Computed values

At the HSE06 hybrid DFT level, a Sr3Mg2Cu2P4(0001) slab [P-3m1] (top layer Mg, then P, from the bulk band edges) shows an ionization energy of 2.9 eV.
At the HSE06 hybrid DFT level, an AgPd(SO4)2(112) slab [C2/m] (top layer O, then O, from the bulk band edges) shows an ionization energy of 8.3 eV.